{"formula": "Al5Co2Ru3", "sg": "No. 10", "xc": "PBEsol", "reflectance at 589 nm [%]": 48.88, "refractive index at 589 nm": 2.501, "refractive index at 193 nm": 2.407, "extinction coefficient at 193 nm": 1.861}
{"formula": "ordered Ta0.375Nb0.625", "sg": "No. 155", "xc": "r2SCAN", "reflectance at 589 nm [%]": 63.96, "refractive index at 589 nm": 3.376, "extinction coefficient at 589 nm": 4.280, "refractive index at 193 nm": 1.488, "extinction coefficient at 193 nm": 2.994}
{"formula": "Ta3SBr7", "sg": "No. 8", "case": "+1.5% uniaxial strain along [010]", "xc": "rev-vdW-DF2", "reflectance at 589 nm [%]": 24.57, "refractive index at 589 nm": 2.916, "extinction coefficient at 589 nm": 0.360, "refractive index at 193 nm": 2.558, "extinction coefficient at 193 nm": 1.694}
{"formula": "Al2PtNi", "sg": "No. 123", "xc": "vdW-DF2", "reflectance at 589 nm [%]": 50.84, "refractive index at 589 nm": 2.257, "extinction coefficient at 589 nm": 2.785, "refractive index at 193 nm": 1.781, "extinction coefficient at 193 nm": 1.991}
{"formula": "In3Pd2", "sg": "No. 164", "case": "+2.4% biaxial strain in the (0001) plane", "xc": "r2SCAN", "reflectance at 589 nm [%]": 58.85, "refractive index at 589 nm": 3.003, "extinction coefficient at 589 nm": 3.628, "refractive index at 193 nm": 1.209, "extinction coefficient at 193 nm": 1.876}
{"formula": "GaIn5P3Sb3", "sg": "No. 156", "xc": "PBEsol", "reflectance at 589 nm [%]": 41.15, "refractive index at 589 nm": 4.073, "extinction coefficient at 589 nm": 1.396, "refractive index at 193 nm": 0.865, "extinction coefficient at 193 nm": 2.224}
{"formula": "SbNiF6", "sg": "R-3", "case": "at 6 GPa", "xc": "PBEsol", "remark": "doubtful: two programs disagree under PBEsol", "reflectance at 589 nm [%]": 28.70, "refractive index at 193 nm": 1.454}
{"formula": "Na2N2F", "sg": "No. 12", "xc": "r2SCAN", "reflectance at 589 nm [%]": 84.07, "refractive index at 589 nm": 0.065, "extinction coefficient at 589 nm": 0.700, "refractive index at 193 nm": 1.656, "extinction coefficient at 193 nm": 0.079}
{"formula": "Al6NbTi", "sg": "No. 67", "case": "at 4 GPa", "xc": "r2SCAN", "reflectance at 589 nm [%]": 52.25, "refractive index at 589 nm": 4.546, "extinction coefficient at 589 nm": 2.706, "refractive index at 193 nm": 1.385, "extinction coefficient at 193 nm": 3.288}
{"formula": "Ag2PdY3", "sg": "No. 123", "xc": "PBEsol", "reflectance at 589 nm [%]": 49.00, "refractive index at 589 nm": 1.557, "extinction coefficient at 589 nm": 2.382, "refractive index at 193 nm": 1.312, "extinction coefficient at 193 nm": 2.109}
{"formula": "Pd8WNb", "sg": "No. 83", "xc": "TM", "reflectance at 589 nm [%]": 63.37, "refractive index at 589 nm": 4.744, "extinction coefficient at 589 nm": 4.338, "refractive index at 193 nm": 0.869, "extinction coefficient at 193 nm": 2.014}
{"formula": "Pd9CoSn2", "sg": "P4/mmm", "xc": "r2SCAN", "reflectance at 589 nm [%]": 67.39, "refractive index at 589 nm": 2.738, "extinction coefficient at 589 nm": 4.428, "refractive index at 193 nm": 1.260, "extinction coefficient at 193 nm": 1.590}
{"formula": "Al3Zr2", "sg": "No. 43", "case": "-3% biaxial strain in the (001) plane, other dimensions held", "xc": "MS-B86bl", "reflectance at 589 nm [%]": 51.35, "refractive index at 589 nm": 3.571, "extinction coefficient at 589 nm": 2.910, "refractive index at 193 nm": 1.655, "extinction coefficient at 193 nm": 2.734}
{"formula": "TaP", "sg": "No. 109", "case": "+3% biaxial strain in the (100) plane, other dimensions held", "xc": "r2SCAN", "reflectance at 589 nm [%]": 46.64, "refractive index at 589 nm": 3.995, "refractive index at 193 nm": 2.393, "extinction coefficient at 193 nm": 2.547}
{"formula": "SnZnCu2S4", "sg": "No. 40", "case": "+1.6% uniaxial strain along [100]", "xc": "PBEsol", "reflectance at 589 nm [%]": 25.04, "refractive index at 589 nm": 2.776, "extinction coefficient at 589 nm": 0.746, "refractive index at 193 nm": 2.135, "extinction coefficient at 193 nm": 2.113, "observed": "unstrained SnZnCu2S4 (I-4): refractive index 2.715 (at 400 nm, 300 K, spectroscopic ellipsometry)"}
{"formula": "SnHgAg2S2Se2", "sg": "No. 38", "xc": "PBEsol", "reflectance at 589 nm [%]": 27.01, "refractive index at 589 nm": 2.782, "refractive index at 193 nm": 1.997, "extinction coefficient at 193 nm": 1.821}
{"formula": "Pt3CoZr4Ge4", "sg": "No. 6", "xc": "PBEsol", "reflectance at 589 nm [%]": 50.91, "refractive index at 589 nm": 3.849, "extinction coefficient at 589 nm": 2.802, "refractive index at 193 nm": 1.967, "extinction coefficient at 193 nm": 2.296}
{"formula": "Al5CuPtAg", "sg": "No. 99", "xc": "r2SCAN", "reflectance at 589 nm [%]": 72.24, "refractive index at 589 nm": 2.484, "extinction coefficient at 589 nm": 4.864, "extinction coefficient at 193 nm": 1.870}
{"formula": "Cu2CdSnS4", "sg": "Pmm2", "xc": "r2SCAN", "reflectance at 589 nm [%]": 22.05, "refractive index at 589 nm": 2.483, "extinction coefficient at 589 nm": 0.782, "refractive index at 193 nm": 2.258, "extinction coefficient at 193 nm": 1.511}
{"formula": "PdFeSc4", "sg": "No. 123", "case": "on the lattice of Sc4FeCo", "xc": "PBEsol", "reflectance at 589 nm [%]": 48.38, "refractive index at 589 nm": 2.590, "extinction coefficient at 589 nm": 2.680, "refractive index at 193 nm": 1.031, "extinction coefficient at 193 nm": 2.120}
{"formula": "Al3NiPt2", "sg": "No. 115", "xc": "r2SCAN", "reflectance at 589 nm [%]": 65.02, "refractive index at 589 nm": 2.496, "extinction coefficient at 589 nm": 4.039, "refractive index at 193 nm": 1.285, "extinction coefficient at 193 nm": 2.034}
{"formula": "Ir3SmB", "sg": "No. 221", "xc": "PBEsol", "reflectance at 589 nm [%]": 48.94, "refractive index at 589 nm": 3.807, "extinction coefficient at 589 nm": 2.591, "refractive index at 193 nm": 1.655, "extinction coefficient at 193 nm": 2.321}
{"formula": "ordered Si0.5Sn0.5", "sg": "No. 221", "xc": "r2SCAN", "reflectance at 589 nm [%]": 92.25, "refractive index at 589 nm": 1.212, "extinction coefficient at 589 nm": 7.596, "refractive index at 193 nm": 0.248, "extinction coefficient at 193 nm": 2.373}
{"formula": "NbZr2B4", "sg": "No. 71", "case": "on the lattice of Ti2NbB4", "xc": "r2SCAN", "reflectance at 589 nm [%]": 53.31, "refractive index at 589 nm": 3.534, "extinction coefficient at 589 nm": 3.118, "refractive index at 193 nm": 2.082, "extinction coefficient at 193 nm": 2.206}
{"formula": "Al5CuRh4", "sg": "No. 123", "xc": "MGGAC", "reflectance at 589 nm [%]": 54.20, "refractive index at 589 nm": 2.324, "extinction coefficient at 589 nm": 3.041, "refractive index at 193 nm": 2.196, "extinction coefficient at 193 nm": 1.857}
{"formula": "BiIn4", "sg": "No. 164", "case": "+2.4% shear strain between [0001] and [11-20]", "xc": "PBEsol", "reflectance at 589 nm [%]": 86.64, "refractive index at 589 nm": 1.533, "extinction coefficient at 589 nm": 6.284, "refractive index at 193 nm": 0.151, "extinction coefficient at 193 nm": 1.893}
{"formula": "FeSbO4", "sg": "I41md", "case": "on the lattice of FeBiO4", "xc": "PBEsol", "reflectance at 589 nm [%]": 27.89, "refractive index at 589 nm": 2.695, "extinction coefficient at 589 nm": 1.139, "refractive index at 193 nm": 1.486, "extinction coefficient at 193 nm": 1.119}
{"formula": "MnMg7O8", "sg": "No. 123", "case": "+0.5% uniaxial strain along [110]", "xc": "HSE06", "reflectance at 589 nm [%]": 6.156, "refractive index at 589 nm": 1.660, "extinction coefficient at 589 nm": 0.000, "refractive index at 193 nm": 1.876, "extinction coefficient at 193 nm": 0.038}
{"formula": "CdHg3MgSe5", "sg": "Imm2", "case": "at 3 GPa", "xc": "HSE06", "reflectance at 589 nm [%]": 23.46, "refractive index at 589 nm": 2.797, "refractive index at 193 nm": 2.336, "extinction coefficient at 193 nm": 1.505}
{"formula": "Sn2CdSe3", "sg": "No. 139", "xc": "TASK", "reflectance at 589 nm [%]": 46.54, "refractive index at 589 nm": 4.647, "extinction coefficient at 589 nm": 1.697, "refractive index at 193 nm": 1.041, "extinction coefficient at 193 nm": 1.709}
{"formula": "CoCl3", "sg": "No. 162", "xc": "GW (G₀W₀@HSE06)", "reflectance at 589 nm [%]": 12.86, "refractive index at 589 nm": 2.119, "extinction coefficient at 589 nm": 0.000, "refractive index at 193 nm": 2.372, "extinction coefficient at 193 nm": 1.469}
{"formula": "BiMnLiO", "sg": "No. 51", "xc": "PBEsol", "reflectance at 589 nm [%]": 48.34, "refractive index at 589 nm": 2.986, "extinction coefficient at 589 nm": 2.689, "refractive index at 193 nm": 1.466, "extinction coefficient at 193 nm": 1.511}